{"compound": "monoclinic Al1 Ba2(110)", "space_group": "No. 12", "system": "t_film = 8.8 Å", "method": "r2SCAN+rVV10", "D(E) averaged from about 0.2 eV below to about 0.2 eV above EF [states/eV per atom]": 1.174}
{"compound": "SrAgBiSe3", "space_group": "P21/m", "system": "Sb substituting for Bi, 1 in 4", "method": "evGW@r2SCAN", "calculated max. energy gap near EF [eV]": 1.637, "calculated HOMO-LUMO energy gap ΔEHL [eV]": 1.637}
{"compound": "tetragonal In3 Pd12 Sn1", "space_group": "No. 123", "system": "Zn atom occupying an In lattice site (Zn_In) (site 1 of 2), 1/6 substitution", "method": "PBEsol", "D(E) averaged from about 0.4 eV below to about 0.4 eV above EF [states/eV per atom]": 0.741}
{"compound": "SrCuInSe3", "space_group": "P21/m", "method": "HISS+SOC", "calculated electronic band gap [eV]": 1.50}